tetragonal (P42/nmc) HfO2 with Y on 6.25% of the cation sites and compensating vacancies on 1.56% of the O sites, clamped to the polar phase's (001) plane at -1% biaxial strain, in its own lowest orientation, one quasi-random Hf30Y2O63 cell by r²SCAN (remark: not checked against measurements; the tetragonal cell is distorted, and is tetragonal only on average) → computed band-gap energy (counting any defect levels) 5.0 eV
regular O atom near the interface of amorphous Al2O3 on β-Ga2O3(-201), 2.6 Å into the amorphous Al2O3 from interface 2, total charge +1, reaction: O-H → H on another O, sought towards the channel's middle by r²SCAN + transition-state theory with a kT/h prefactor (remark: one path at one site in one model; not checked against measurements) → decadic logarithm of the forward rate constant in 1/s, corrected for zero-point energy, at 125 °C 10.5, decadic logarithm of the forward rate constant in 1/s, corrected for zero-point energy, at 400 °C 11.7